formula & case & theory & remark & C_Q(⁶⁷Zn) [MHz] \\
\hline
amorphous InGaZnO4 & Zn atom (bonded to 5 O; 2.34 Å from the defect) at interstitial H (charge -1; as a hydroxyl; nearest metals Zn at 2.3 Å, Ga at 2.5 Å, Zn at 2.8 Å, Ga at 2.9 Å and Ga at 3.2 Å) & HSE06 on r2SCAN geometries & such values missed their lab check; a learned potential made the glass; it may ionize in a larger cell; metals trap two of the electrons, and in HSE06 such forms are almost never as stable as charge +1; includes a lasting rearrangement of the glass & -21.8 \\